Calculated properties

Within HSE06, Sn4PbZnNa2 in #9 is found to have a calculated band gap of 0.60 eV.
Within linear response in r²SCAN, Mg5B6O2 in R-3m (spin-orbit: if heavy) is found to have a λ of 0.62.
ordered SnAs1.5P0.5 in #55 was studied in strained cells' stresses (r²SCAN+rVV10), where its longitudinal (P-wave) modulus fed into AMSET equals 47 GPa.
Within r²SCAN, Ba2CaMg2PbSb3 in P-3m1 is found to have a formation energy from the elements of -0.98 eV per atom.
Within r²SCAN+rVV10, nowackiite (Zn3Cu6As4S12) is found to have a maximum acousto-optical figure of merit n⁶p²/(ρv³) for longitudinal sound waves of 9.53 10⁻¹⁵ s³/kg, a max. Brillouin FOM (n⁷p²/ρv) of 1030.8 10⁻⁹ m² s/kg, an orientation-averaged dn/dp of 7.98 10⁻³ per GPa and a highest photoelastic stress coefficient of 33.9 per TPa.
Within HSE06, InYO2 in #160 is found to have a hole Fermi surface complexity factor (HSE06) of 9.5, a smallest eigenvalue of the HSE06 hole effective mass tensor of 0.48 m0, a minimum same-k energy spacing between the topmost valence band and the next near the valence band maximum in HSE06 of 2.54 eV, an assured hole Fermi surface complexity factor (HSE06) of 9.5 and an assured hole density-of-states effective mass (HSE06) of 3.19 m0.
Within r²SCAN, the (01-13) surface of Ta5Nb3O12 in P321 (remark: may be polar) is found to have a surface energy γ of 1.34 J m-2.
LaYB6H24 in #202 was studied in r²SCAN, where its formation energy from the elements equals -0.34 eV per atom.
Within HSE06, Na2NiC6 in P4/mmm is found to have a calculated minimum direct energy gap of 2.98 eV, a density of 2.28 g/cm³ and an energy relative to the most stable decomposition products of 767 meV per atom.
Within HSE06, GaNbO4 (gallium niobate) in #12 is found to have a calculated minimum direct energy gap of 5.41 eV.
V5ScC6 in #12 was studied in r²SCAN, where its bulk modulus B0 equals 286 GPa.
Within r²SCAN+rVV10, Ta3Ir4In2Sb3 in P-43m is found to have a volume per atom of 20.0 Å³ per atom.
Within HSE06, SnGeF6 in R-3 is found to have a calculated minimum direct energy gap of 6.34 eV and a calculated band gap with SOC of 5.92 eV.
Within a thermal average over PBEsol's bands (fitted to HSE06's), Li2PrGaS4 in I-42m (carriers: electrons) is found to have a HSE06 conductivity effective mass of electrons of 0.992 m0.
Within r²SCAN, AgMgP in #216 is found to have a formation energy from the elements of -0.20 eV per atom.
AgBa8P5 in #11 was studied in Boltzmann equation in r²SCAN+rVV10, where its relative coherence contribution to the lattice thermal conductivity at room temperature (BTE, r2SCAN) equals 28.00 %, its ratio of largest to smallest principal lattice thermal conductivity at room temperature from the phonon Boltzmann equation at the r²SCAN level equals 1.81, its lattice thermal conductivity along the least conductive direction at room temperature (BTE, r2SCAN) equals 0.52 W m-1 K-1, its mean phonon Γ/ω at room temperature (r2SCAN BTE) equals 3.50 % and its average lattice thermal conductivity at room temperature (r2SCAN+rVV10) equals 0.70 W m-1 K-1.
Sr2AlNbO6 in Fm-3m was studied in HSE06, where its calculated minimum direct energy gap equals 4.52 eV.
Within r²SCAN, Th4La3N7 in #146 is found to have a polarization-dependent reflectance difference (633 nm) of 5 points and a redness minus yellowness (a* − b*) of 42.
tetragonal thallium indium diselenide was studied in r²SCAN, where its density equals 6.87 g/cm³, its energy relative to the most stable decomposition products equals -41 meV per atom and its atomisation energy per atom equals 3.06 eV per atom. As measured, TlInSe2 (I4/mcm) has a density of 7.18 g/cm³ (tetragonal, single crystal, 293 K).
Within r²SCAN, SrC3Br in #164 is found to have a density of 3.62 g/cm³, an energy relative to the most stable decomposition products of 33 meV per atom, an atomisation energy per atom of 5.95 eV per atom and a N(EF) of 0.09 per eV per atom.
CaRu4B4 in P42/n was studied in PBEsol, where its density equals 7.41 g/cm³, its energy relative to the most stable decomposition products equals 17 meV per atom and its N(EF) equals 0.87 per eV per atom.
FeRe2Mo4Ta3 in #123 was studied in r²SCAN, where its density equals 14.29 g/cm³, its energy relative to the most stable decomposition products equals 119 meV per atom, its atomisation energy per atom equals 6.76 eV per atom and its N(EF) equals 0.48 per eV per atom.
Within r²SCAN, K3GeBS5 in P-1 is found to have a formation energy from the elements of -1.03 eV per atom.
Within r²SCAN, HgCsSbTe3 in #31 is found to have a formation energy from the elements of -0.49 eV per atom.